First-principles data

At the r2SCAN on HSE06 geometries level, interstitial Ag (Ag_i) in wurtzite gallium(III) nitride (P6_3mc, No. 186) (charge +2, spin 1/2, about Cs symmetry, nucleus: Ga with 4 N at 1.85 to 2.11 Å, 1 Ag at 2.35 Å and 3 Ga at 2.58 to 2.67 Å, part of the defect, 3.54 Å from the atom with the most spin) shows a C_Q(⁶⁹Ga) of -39.8 MHz and an integrated spin magnetization in the atom's Voronoi volume of 0.001 electrons.
At the DD-PBE0 on HSE06 geometries level, the complex formed by a Fe-for-Ga substitution and a Zn-for-Ga substitution (FeGa–ZnGa) in β-gallia (charge -1, spin 5/2, on the Ga site with 4 O at a mean 1.84 Å and the Ga site with 6 O at a mean 2.00 Å, about C1 symmetry, nucleus: Ga with 6 O at 1.89 to 2.09 Å, 3.02 Å from the atom with the most spin) shows a C_Q(⁶⁹Ga) of -13.1 MHz and an integrated spin magnetization in the atom's Voronoi volume of 0.005 electrons.